When germanium at the silicon position neighboring a hydrogen interstitial in quartz (silica) [P3_221] (charge 0, spin 1/2, about C1 symmetry, nucleus: O with 1 Si at 1.60 Å and 1 Ge at 1.74 Å, 1.74 Å from the atom with the most spin) is calculated with DD-PBE0 on HSE06 geometries (remark: this charge is never the stable one), the isotropic ¹⁷O HFCC is -87.9 MHz, the anisotropic ¹⁷O hyperfine coupling constant b (A∥ = a + 2b) is -15.0 MHz, the electric quadrupole interaction constant eQV_zz/h of O-17 is -6.67 MHz and the Voronoi spin population of the atom is 0.087 electrons.
When a hydrogen interstitial in HfO2 (hafnium oxide) [Pca2_1] (charge 0, spin 1/2, about C1 symmetry, nucleus: O with 4 Hf at 2.11 to 2.25 Å, 2.58 Å from the atom with the most spin) is calculated with DD-PBE0 on HSE06 geometries (remark: this charge is never the stable one; the electron may be partly the host's own), the isotropic ¹⁷O HFCC is -10.9 MHz, the anisotropic ¹⁷O hyperfine coupling constant b (A∥ = a + 2b) is -3.58 MHz, the electric quadrupole interaction constant eQV_zz/h of O-17 is -1.33 MHz and the Voronoi spin population of the atom is 0.034 electrons.
We ran PBEsol on HSE06 geometries on hafnium at the aluminum position in α-alumina (charge 0, spin 1/2, about C3 symmetry, nucleus: O with 3 Al at 1.83 to 1.96 Å and 1 Hf at 2.03 Å, 2.03 Å from the atom with the most spin, mean of 3 alike) and found that its isotropic ¹⁷O HFCC is 0.25 MHz, its anisotropic ¹⁷O hyperfine coupling constant b (A∥ = a + 2b) is -2.84 MHz, its electric quadrupole interaction constant eQV_zz/h of O-17 is 2.45 MHz and its Voronoi spin population of the atom is 0.041 electrons.